{"formula": "α-cristobalite SiO2(101) with a single-silanol density of 4.9 nm⁻²", "case": "reaction O-AlEt2* + H → O-AlEt* + C2H6 (ligand's removal by a hydrogen atom; following O-H* + AlEt3 → O-AlEt2* + C2H6; the grafted Al is bonded to one O and one OH of the surface), 1.63 nm² cell", "xc": "r2SCAN+rVV10", "remark": "not checked against measurements", "activation barrier (from the adsorbed state) [eV]": 0.83, "transition-state energy (relative to the separated reactants) [eV]": 0.77, "reverse barrier (from the adsorbed products) [eV]": 2.06, "overall barrier (largest rise from any state to a later one, desorption included) [eV]": 0.83}
{"formula": "Ge(111) with one H bonded to every outermost Ge atom", "case": "etch step (*Ge)3Ge(CH3) + HCl(g) → (*Ge)2GeCl(CH3) + *GeH (HCl breaking the Ge-Ge back bond), 1.25 nm² cell", "xc": "RPBE//r2SCAN+rVV10", "remark": "r2SCAN+rVV10 missed its lab check on barriers; a lower path may exist", "activation barrier (from the adsorbed state) [eV]": 2.04, "transition-state energy (relative to the separated reactants) [eV]": 2.07, "reverse barrier [eV]": 1.05, "overall barrier (largest rise from any state to a later one) [eV]": 2.07}
{"formula": "otherwise clean InN(11-20)", "case": "reaction NH3(g) + C2H5* → NH2* + C2H6(g) (exchange with a surface group; the molecule's H atom bonds to the surface group's C atom, and the rest of the molecule stays on the surface) at a surface In atom, a neighbouring N bears H, 1.40 nm² cell", "xc": "r2SCAN+rVV10", "remark": "not checked against measurements; the barrier may be largely the molecule's release from another site", "activation barrier (from the adsorbed state) [eV]": 1.76, "transition-state energy (relative to the separated reactants) [eV]": 0.09, "reverse barrier (from the adsorbed products) [eV]": 0.44}
{"formula": "LiF(100)", "case": "ligand transfer F* + HBr → Br* + HF, which hands Br to a top Li atom (originally bonded to 5 F), 1.18 nm² cell", "xc": "r2SCAN+rVV10", "remark": "this method missed its lab check on barriers; a lower path may exist; the saddle may be that of another motion", "activation barrier (from the adsorbed state) [eV]": 0.78, "transition-state energy (relative to the separated reactants) [eV]": 0.46, "reverse barrier (from the adsorbed products) [eV]": 0.54}
{"formula": "bare monoclinic HfO2(-111)", "case": "reaction SiCl3* → SiCl2* + Cl* (further dissociation; following Si2Cl6 → SiCl3* + SiCl3*; the grafted Si is bonded to one O of the surface; SiCl3 = trichlorosilyl), 1.31 nm² cell", "xc": "ωB97M-V//r2SCAN+rVV10", "remark": "not checked against measurements", "activation barrier [eV]": 0.83, "reverse barrier [eV]": 0.85}
{"formula": "otherwise H-covered Ge(110)", "case": "reaction I* + H* → HI(g) (recombinative desorption) at two bonded surface atoms (Ge-I and Sn-H), 1.36 nm² cell", "xc": "HSE06-D3(BJ)//r2SCAN+rVV10", "remark": "r2SCAN+rVV10 missed its lab check on barriers", "activation barrier [eV]": 1.65, "reverse barrier (from the adsorbed products) [eV]": 0.10, "overall barrier (largest rise from any state to a later one, desorption included) [eV]": 2.08}
{"formula": "hexagonal wurtzite ZnO(0001) surface hydroxylated with 5.6 bridge-bonded OH per nm²", "case": "reaction O-SnCl3* + H2O → O-SnCl2(OH)* + HCl (co-reactant's ligand exchange; following O-H* + SnCl4 → O-SnCl3* + HCl; the grafted Sn is bonded to one O and one OH of the surface), 1.08 nm² cell", "xc": "ωB97M-V//r2SCAN+rVV10", "remark": "r2SCAN+rVV10 missed its lab check on barriers; a higher saddle may lie on the way; the barrier may be largely the molecule's release from another site; the polar slab has an unscreened field; the saddle may be that of another motion", "activation barrier (from the adsorbed state) [eV]": 1.57, "transition-state energy (relative to the separated reactants) [eV]": 0.29, "reverse barrier (from an intermediate) [eV]": 0.06, "overall barrier (largest rise from any state to a later one, desorption included) [eV]": 1.93}
{"formula": "β-Si3N4(0001) with 6.0 NH2 and 6.0 NH per nm²", "case": "etch step (*N)2(*NH)Si(SH) + HF(g) + H2O(g) → (*N)2SiF(SH) + *NH2 + H2O(g) (HF breaking the Si-N back bond (to *NH), with H2O as the proton's relay), 1.50 nm² cell", "xc": "HSE06-D3(BJ)//r2SCAN+rVV10 with a ωB97M-V cluster correction", "remark": "r2SCAN+rVV10 missed its lab check on barriers; a higher saddle may lie on the way; a proton is already shared or passed in the adsorbed state; the path runs on past a lower adduct", "activation barrier (from the adsorbed state) [eV]": 2.07, "overall barrier (largest rise from any state to a later one, desorption included) [eV]": 2.55}
{"formula": "adsorbate-free AlN(11-20)", "case": "reaction PH3(g) → PH2* + H* (dissociative adsorption; PH2 goes to the Al atom and H to the N atom) at two bonded surface atoms (bare Al and bare N), 1.07 nm² cell", "xc": "r2SCAN+rVV10", "remark": "this method missed its lab check on barriers", "activation barrier (from the adsorbed state) [eV]": 1.18, "transition-state energy (relative to the separated reactants) [eV]": 0.13, "reverse barrier [eV]": 1.50}
{"formula": "Si(100)-2×1 fully terminated by H–Si–Si–H dimers", "case": "reaction Si-H* + Al(NMe2)3 → Si-Al(NMe2)2* + HNMe2 (ligand exchange on a hydrogen-ended surface), 1.18 nm² cell", "xc": "HSE06-D3(BJ)//r2SCAN+rVV10 with a ωB97M-V cluster correction", "remark": "not checked against measurements", "activation barrier (from the adsorbed state) [eV]": 0.93, "transition-state energy (relative to the separated reactants) [eV]": 0.22, "reverse barrier (from the adsorbed products) [eV]": 1.64, "overall barrier (largest rise from any state to a later one, desorption included) [eV]": 1.43}
{"formula": "bixbyite In2O3(111) with a bridging hydroxyl coverage of 3.4 OH/nm²", "case": "reaction O-H* + SiH2(NEt2)2 → O-SiH2(NEt2)* + HNEt2 (first ligand exchange), 1.78 nm² cell", "xc": "r2SCAN+rVV10", "remark": "this method missed its lab check on barriers; no saddle was found; the barrier from the intact adsorbed state is unknown", "activation barrier (from the start of the path) [eV]": 0.00, "overall barrier (largest rise from any state to a later one, desorption included) [eV]": 0.26}
{"formula": "fluorine-terminated m-ZrO2(-111) with a F surface density of 18.0 nm⁻²", "case": "ligand transfer F* + AlH(CH3)2 → H* + AlF(CH3)2, which hands H to a top Zr atom (originally bonded to 5 F and 3 O), 1.33 nm² cell", "xc": "rev-vdW-DF2//r2SCAN+rVV10", "remark": "r2SCAN+rVV10 missed its lab check on barriers; a higher saddle may lie on the way; a lower path may exist; the saddle may be that of another motion; the starting site has a lower form; the surface is metastable, as it has a lower form", "activation barrier (from the adsorbed state) [eV]": 0.67, "transition-state energy (relative to the separated reactants) [eV]": -0.82, "reverse barrier (from the adsorbed products) [eV]": 0.20}
{"formula": "hydroxylated α-Al2O3(0001) (5.1 nm⁻² terminal OH, 5.1 nm⁻² bridging OH)", "case": "etch step *Al + *OH + HCl(g) + H2O(g) → *Al-Cl + H2O(g) + H2O(g) (HCl turning OH into H2O, with H2O as the proton's relay), 1.37 nm² cell", "xc": "HSE06-D3(BJ)//r2SCAN+rVV10", "remark": "not checked against measurements; a higher saddle may lie on the way; the saddle covers only a later part of the step", "activation barrier (from the start of the path) [eV]": 0.28, "transition-state energy (relative to the separated reactants) [eV]": -1.71, "overall barrier (largest rise from any state to a later one, desorption included) [eV]": 1.66}
{"formula": "hydroxylated rutile SnO2(110) (4.7 terminal OH nm⁻², 4.7 bridging OH nm⁻²)", "case": "reaction O-H* + O-GaEt2* → (O)2GaEt* + C2H6 (later ligand exchange; following O-H* + GaEt3 → O-GaEt2* + C2H6; the grafted Ga is bonded to one O and one OH of the surface), 1.29 nm² cell", "xc": "HSE06-D3(BJ)//r2SCAN+rVV10", "remark": "r2SCAN+rVV10 missed its lab check on barriers; a lower path may exist; other bonds change too; sensitive to the slab's thickness", "activation barrier [eV]": 1.32, "reverse barrier (from the adsorbed products) [eV]": 0.73}
{"formula": "Si0.5Ge0.5(100)-(2×1), with one H on each dimer atom", "case": "etch step (*Ge)(*Si)(*SiH)GeF + HF(g) → (*Ge)(*Si)GeF2 + *SiH2 (HF breaking the Ge-Si dimer bond), at the Ge that starts bonded to F at 1.77, Si at 2.40, Si at 2.46 and Ge at 2.44 Å, whose 2.46 Å bond breaks, 1.22 nm² cell", "xc": "RPBE//r2SCAN+rVV10", "remark": "r2SCAN+rVV10 missed its lab check on barriers; one random arrangement of the alloy", "activation barrier (from the adsorbed state) [eV]": 1.53, "transition-state energy (relative to the separated reactants) [eV]": 1.34, "reverse barrier [eV]": 1.61}
{"formula": "(0001) surface of titanium carrying 7.6 F per nm² on the terrace", "case": "etch step *TiF3 + *F → TiF4(g) (the Ti is an adatom, and takes F from the terrace), 1.19 nm² cell", "xc": "RPBE//r2SCAN+rVV10", "remark": "not checked against measurements; a higher saddle may lie on the way; its electronic state is in doubt; r2SCAN+rVV10's magnetism here may be an artefact", "activation barrier [eV]": 0.90, "reverse barrier (from the adsorbed products) [eV]": 0.52, "overall barrier (largest rise from any state to a later one, desorption included) [eV]": 2.22}